Computed values

hexagonal BaMnO3 (space group No. 186) | r²SCANh (remark: in its own antiferromagnetic order) | magnetic moment per atom 0.0 μB per atom